First-principles data

the reaction Ru(tmm)(CO)2* → Ru(CO)2* + tmm* on Ru(10-15) (tmm: trimethylenemethane) was studied in rev-vdW-DF2 (remark: this method missed its lab check; the saddle is mainly another motion than the bond's breaking), where its reaction barrier measured from the adsorbed reactant equals 0.28 eV.

Within RPBE//rev-vdW-DF2, the reaction IrO* → Ir* + O* on Ir(111) precovered with 7.8 O per nm² (1.03 nm² cell) is found to have a reaction barrier measured from the adsorbed reactant of 2.74 eV and a coverage-induced shift of the transition-state energy from its clean-surface value, both relative to the gas phase of 2.01 eV.

the reaction MoO(acac)2(OH)* → MoO2(acac)2* + H* on Mo(110) (acac: acetylacetonate) was studied in rev-vdW-DF2 (remark: this method missed its lab check; the program warned about an electronic state), where its reaction barrier measured from the adsorbed reactant equals 1.25 eV.

Within optB88-vdW//rev-vdW-DF2, Mo–O bond scission of MoO* to Mo* + O* over the Si termination of Mo5Si3(110) (remark: the same calculation in rev-vdW-DF2 missed its lab check; the saddle has no imaginary mode on a rigid slab) is found to have a reaction barrier measured from the adsorbed reactant of 0.73 eV.

Within rev-vdW-DF2, H–O bond scission of OH* to H* + O* over the Al termination of Al3Ti(110) (remark: this method missed its lab check) is found to have a reaction barrier measured from the adsorbed reactant of 0.56 eV.

conversion of the ring species cyclo[CH2CH2CH2CH2CH2CH]* to cyclo[CH2CH2CH2CH2CHCH]* with release of H* onto W(110) was studied in RPBE//rev-vdW-DF2, where its reaction barrier measured from the adsorbed reactant equals 0.45 eV.

Within r2SCAN+rVV10//rev-vdW-DF2, the decomposition of adsorbed COH to adsorbed CO and adsorbed H on the silicon-terminated (10-11) face of hexagonal MoSi2 (remark: the same calculation in rev-vdW-DF2 missed its lab check) is found to have a reaction barrier measured from the adsorbed reactant of 0.88 eV.

bond scission in CH3NC* to give CH3N* and C* on the C49-TiSi2(021) slab terminated by Si atoms (bulk cell with a < c < b) was studied in rev-vdW-DF2 (remark: this method missed its lab check), where its reaction barrier measured from the adsorbed reactant equals 0.80 eV.

Within optB88-vdW//rev-vdW-DF2, the surface reaction CH4* → CH3* + H* on the Al-terminated γ-TiAl(110) surface (remark: the same calculation in rev-vdW-DF2 missed its lab check) is found to have a reaction barrier measured from the adsorbed reactant of 1.56 eV and an apparent activation barrier, referenced to the gas-phase reactant of 1.42 eV.

Si2H6* dissociation to 2 SiH3* on Rh(111) pre-covered with 9.9 Si atoms/nm² (1.01 nm² cell) was studied in optB88-vdW//rev-vdW-DF2 (remark: the same calculation in rev-vdW-DF2 missed its lab check on clean surfaces' barriers), where its reaction barrier measured from the adsorbed reactant equals 0.64 eV, its reverse E_a relative to isolated adsorbed products equals 1.88 eV and its apparent activation barrier, referenced to the gas-phase reactant equals 0.18 eV.

Within r2SCAN+rVV10//rev-vdW-DF2, the reaction SiCl2F* → SiCl2* + F* on Si-terminated Mo3Si(110) (remark: the same calculation in rev-vdW-DF2 missed its lab check) is found to have a reaction barrier measured from the adsorbed reactant of 0.73 eV.

the reaction SiICH2CHCH2* → CH2CHCH2* + SiI* on Ni/Si-terminated NiSi(111) was studied in optB88-vdW//rev-vdW-DF2 (remark: the same calculation in rev-vdW-DF2 missed its lab check; the surface itself rearranges), where its reaction barrier measured from the adsorbed reactant equals 0.91 eV.